1. Cu (Fm-3m), (111) cleavage through a layer of substitutional In on Cu sites, indium sheet concentration 6.03/nm², equivalent to 1 in every 3 primitive planar cells, neutral supercell, split at an interlayer distance of 2.06 Å: PBEsol on rescaled r2SCAN geometries (remark: the same calculation in r2SCAN missed its lab check) change in the relaxed work of separation per In atom (its segregation energy from the crystal to the new surface, negative if it embrittles) -1.22 eV, relative change in the relaxed work of separation (from the pure crystal's) -36.2 %